* cubic perovskite TlMnCl3 [Pm-3m, No. 221]: DFT-PBEsol largest spin moment on one atom 4.265 μB [measured: TlMnCl3 (phase not stated): ordered moment = 4.7 μB (for Mn, 4.2 K, neutron diffraction)]
* rhombohedral IrCo2Pt [R-3m, No. 166], (11-20) slab, 13.2 Å thick layer: DFT-r2SCAN magnetic moment 1.3 μB/atom
* chalcopyrite AgGaTe2, Co_Ag defect, 1/10 substitution: DFT-PBEsol (remark: doubtful: the moment doesn't fit the electron count, so bands are partly filled on this k-mesh) net spin moment of the cell 2.196 μB, largest spin moment on one atom 1.612 μB
* TaTe3 [P21/m], sheet, 2 layers: DFT (LDA) cleavage energy 0.4 J/m2
* monoclinic MgZrTiO5 [C2/m, No. 12]: DFT-PBEsol bulk modulus 158 GPa
* cubic Sr3AlO [Pm-3m, No. 221]: revTPSS density of states within about 0.4 eV of the Fermi level 0.679 states/eV per atom
* tetragonal Nb4VGa3 [I4/mcm, No. 140]: SevenNet-0 (machine-learned potential) formation energy -0.3 eV/atom
* orthorhombic Zn2AlNO2 [Cmc21, No. 36], Cu_Zn defect, 1/12 substitution: SOGGA (remark: doubtful: it includes the strain energy of another functional's geometry) substitution energy 2.4 eV
* tetragonal AlBN2 [P-4m2, No. 115], (100) slab, 7.0 Å thick layer: DFT-PBEsol electron affinity 3.4 eV
* trigonal ordered NbWS0.5Te3.5 [P3m1, No. 156], Te_i^0 defect, 36-atom supercell: HISS (remark: doubtful: the cell, or its vacuum, may be too small for this result) density of states within about 0.4 eV of the Fermi level 0.309 states/eV per atom
* rhombohedral ordered Cd0.75Zn0.25S0.25Te0.75 [R3m, No. 160], Cd_Zn^0 defect, 32-atom host supercell, chemical potentials taken from the elemental phases: PET-MAD-S 1.6 (machine-learned potential) formation energy 0.0 eV
* orthorhombic TiMoSiGe [Pmm2, No. 25], Bi_Ge defect, 1/8 substitution: DFT (LDA) (remark: doubtful: it includes the strain energy of another functional's geometry) substitution energy 1.7 eV